MACE-MPA-0 (machine-learned potential) run on NiZrSi (space group P4/nmm) finished: volume = 15.3 Å³/atom
SevenNet-0 (machine-learned potential) run on Ga3SeS (space group P2/m) (remark: doubtful: it relaxed to a cell whose proportions differ from the given one's by over 8%) finished: volume = 22.2 Å³/atom